MS2 predicts that ordered Hg0.5Zn0.5Se in I-42d, #122 has a calculated electronic band gap of 0.34 eV.
GFN1-xTB (tight binding) gives C1 Si6 Sn1 in Pmm2, #25 a Hill-averaged shear modulus G_H of 41.90 GPa, a Hill Young's modulus E_H of 109.4 GPa, a highest zone-center phonon frequency of the computed cell of 522.1 1/cm, an enthalpy of mixing ΔH_mix from the Pmmn end members SnSi3 and CSi3 of 89.86 meV per atom, a VRH Poisson's ratio of 0.305 and an estimated Vickers hardness (empirical correlation) of 6.328 GPa.